Calculated properties

Formula & Symmetry & Method & Bader volume averaged over Sr sites [Å3] & Bader volume averaged over Sc sites [Å3] & Bader volume averaged over Hf sites [Å3] & Bader volume averaged over As sites [Å3] \\
\hline
Sr₂ScHfAs₄ & P2/m & r²SCAN+rVV10 & 19.0 & 11.4 & 14.6 & 33.4 \\